Crystal, Functional, Remark, Result
amorphous Zr51Hf35Zn14 oxide, r2SCAN with HSE06's shift, a learned potential made the glass, calculated Tauc gap energy ET 5.274 eV; real part of the refractive index at 633 nm 2.114
a-GeSiSeS (atomic ratio Ge:Si:Se:S = 19:28:40:13), r2SCAN with HSE06's shift, "a learned potential made the glass; this method failed a lab check: Tauc gap, between like materials", calculated Tauc gap energy ET 1.598 eV
a-GeSiSe (atomic ratio Ge:Si:Se = 34:31:35), r2SCAN with HSE06's shift, "a learned potential made the glass; this method failed a lab check: Tauc gap, between like materials", calculated Tauc gap energy ET 1.152 eV
amorphous Y68Hf32 oxide, r2SCAN with HSE06's shift, a learned potential made the glass, calculated Tauc gap energy ET 5.308 eV; real part of the refractive index at 633 nm 2.022
"a-Si–Ti–B–O (25.1 at.% Si, 5.1 at.% Ti, 3.7 at.% B and 66 at.% O)", r2SCAN with HSE06's shift, a learned potential made the glass, calculated Tauc gap energy ET 4.772 eV; real part of the refractive index at 633 nm 1.562
amorphous Al86Hf14 oxynitride with 26% N, r2SCAN with HSE06's shift, a learned potential made the glass, calculated Tauc gap energy ET 4.435 eV; real part of the refractive index at 633 nm 1.883
"a-Si–Y–Al–Ge–O (16.8 at.% Si, 7.5 at.% Y, 7.2 at.% Al, 4.3 at.% Ge and 64.2 at.% O)", r2SCAN with HSE06's shift, a learned potential made the glass, calculated Tauc gap energy ET 5.800 eV; real part of the refractive index at 633 nm 1.660
a-SiSe (atomic ratio Si:Se = 32:68), r2SCAN with HSE06's shift, "a learned potential made the glass; this method failed a lab check: Tauc gap, between like materials", calculated Tauc gap energy ET 2.662 eV
amorphous Hf53La19Y19Si9 oxide, r2SCAN with HSE06's shift, a learned potential made the glass, calculated Tauc gap energy ET 5.527 eV; real part of the refractive index at 633 nm 2.022
"a-Al–Ba–O (37.7 at.% Al, 2.8 at.% Ba and 59.4 at.% O)", r2SCAN with HSE06's shift, a learned potential made the glass, calculated Tauc gap energy ET 5.540 eV; real part of the refractive index at 633 nm 1.681
"a-Al–Si–O–N (39.2 at.% Al, 4.8 at.% Si, 30.8 at.% O and 25.2 at.% N)", r2SCAN with HSE06's shift, a learned potential made the glass, calculated Tauc gap energy ET 4.526 eV; real part of the refractive index at 633 nm 1.871
amorphous Al29Hf28La27Y16 oxide, r2SCAN with HSE06's shift, a learned potential made the glass, calculated Tauc gap energy ET 5.691 eV; real part of the refractive index at 633 nm 1.957
"a-B–Si–Ba–O–N (16.1 at.% B, 13.3 at.% Si, 10.9 at.% Ba, 56.2 at.% O and 3.6 at.% N)", r2SCAN with HSE06's shift, a learned potential made the glass, calculated Tauc gap energy ET 5.780 eV; real part of the refractive index at 633 nm 1.627
"a-Si–B–O–N (31.3 at.% Si, 8.8 at.% B, 28.2 at.% O and 31.7 at.% N)", r2SCAN with HSE06's shift, a learned potential made the glass, calculated Tauc gap energy ET 5.060 eV; real part of the refractive index at 633 nm 1.750
"a-Hf–Zr–Si–O (19.7 at.% Hf, 11.3 at.% Zr, 2.3 at.% Si and 66.7 at.% O)", r2SCAN with HSE06's shift, a learned potential made the glass, calculated Tauc gap energy ET 5.249 eV; real part of the refractive index at 633 nm 2.103
amorphous Hf48La29Al23 oxide, r2SCAN with HSE06's shift, a learned potential made the glass, calculated Tauc gap energy ET 5.534 eV; real part of the refractive index at 633 nm 2.003